Computed values

| formula | functional | remark | work of separation [J/m²] |
|---|---|---|---|
| Fm3̄m La(110) deposited on Pnma Sr₃SiO(100) | r2SCAN+rVV10 | this method failed a lab check: work of separation | 1.06 |